compound	symmetry	system	functional	remark	formation energy [eV atom⁻¹]
Nb$_4$Sn$_3$	I4/mmm, No. 139	-	HSE06	doubtful: it includes the strain energy of another functional's geometry	-0.21
La$_2$PdAs	Cmcm, No. 63	-	r2SCAN	-	-1.30
SrAu2Ag2	I4/mmm	-	rev-vdW-DF2	doubtful: it includes the strain energy of another functional's geometry	-0.38
NaAg$_3$Al$_2$B$_2$S$_8$	C2, No. 5	-	r2SCAN	-	-0.73
Zr2NiP2	P63/mmc	-	r2SCAN	-	-1.43
ScIn$_2$N$_3$	P$\bar{3}$m1, No. 164	-	HSE06	doubtful: it includes the strain energy of another functional's geometry	-0.50
Fe$_5$PtPd$_3$Ni	P4mm, No. 99	-	PBEsol	-	-0.05
Sc$_3$ZnN	Imma, No. 74	-	MS0	-	-1.05
In$_5$BAs$_6$	Pm, No. 6	-	LDA	-	-0.04
Ag$_2$Al$_2$SO$_3$	C2, No. 5	-	r2SCAN	-	-1.85
fcc RuH	-	-	BLYP	doubtful: it includes the strain energy of another functional's geometry	0.31
AuGaS$_2$	Ibam, No. 72	-	revTPSS	doubtful: it includes the strain energy of another functional's geometry	-0.39
SrSiAs$_2$O$_8$	C2/m, No. 12	-	PBEsol	-	-2.02
MgTe	R-3m	sheet, 1 layer	r2SCAN+D4	doubtful: it includes the strain energy of another functional's geometry	-0.94
PdAuSn$_4$	P4/mmm, No. 123	-	HSE06	-	-0.25
Ni$_{15}$In$_4$Sn	P4/mmm, No. 123	-	MACE-MPA-0 (machine-learned potential)	-	-0.08
LaBi$_2$Sb$_2$	Cmcm, No. 63	-	r2SCAN	doubtful: it includes the strain energy of another functional's geometry	-0.48
IrRh$_2$Ni$_2$Al$_5$	R3m, No. 160	-	HSE06	-	-1.04
NaSrAs	F$\bar{4}$3m, No. 216	-	MACE-MPA-0 (machine-learned potential)	-	-0.84
YNi4ZnSn2	R-3m	-	r2SCAN+rVV10	-	-0.33
Hf$_2$TaSSe$_5$	Cm, No. 8	-	LDA	doubtful: it includes the strain energy of another functional's geometry	-1.19
LaTiO$_3$	C2/m, No. 12	-	optB86b-vdW	doubtful: it includes the strain energy of another functional's geometry	-3.43
Sc$_3$Ag$_3$Te$_4$Se$_2$	C2/m, No. 12	-	PET-MAD-S 1.6+D3(BJ) (machine-learned potential)	-	-1.07
ordered CsRbAgP$_{0.5}$As$_{0.5}$	Pm, No. 6	-	HSE06	-	-0.37